Calculated properties

The band of the Si-O stretch of OH bonded to Al and Si (one mode per cell) at the reacting site after the step O-SiMe3* + AlMe3 → O-AlMe2* + SiMe4 (earlier: SiMe3(NMe2) binds at O-H and loses NMe2 as HNMe2) on hydroxylated α-cristobalite SiO2(101) (single silanols, 4.9 OH/nm²) (A_cell = 1.6 nm²) was studied in GGA-PBEsol (remark: not checked against measurements; the product may have lower forms; less sure, as it couples to atoms that were held), where its IR band intensity per simulation cell (electric field along the surface normal) equals 16 km/mol.